First-principles data

Within r2SCAN on r2SCAN+rVV10 geometries, a C atom (in a molecule with no bond to the surface; bonded to 3 H and C; one of 6 alike) of intact adsorbed SiH2(NHtBu)2 on α-cristobalite SiO2(101) with 4.9 single silanols per nm² (coverage 0.61 per nm²) is found to have a Bader charge of C (ground state) of -0.03 e, a Bader charge of C (with the core hole, counting its charge) of -1.09 e, an adsorbate's gain of Bader electrons with the core hole (which overstates the charge transfer) of 0.05 and a range of the initial-state C 1s shifts over the like atoms (highest less lowest) of 0.16 eV.

A C atom (bonded to H, O and 2 C) of intact adsorbed AlMe2(OiPr) on clean Mo(110) surface (adsorbate coverage of 0.89 per nm²) was studied in r2SCAN on r2SCAN+rVV10 geometries (remark: at best metastable, as a reacted form is lower), where its Bader charge of C (ground state) equals 0.44 e, its Bader charge of C (with the core hole, counting its charge) equals -0.63 e and its adsorbate's gain of Bader electrons with the core hole (which overstates the charge transfer) equals 0.56.